ordered AlP0.4As0.4Sb0.2 (R3m), (11-20) surface, 4.0 Å film
functional: DFT-PBEsol
ionization potential: 5.68 eV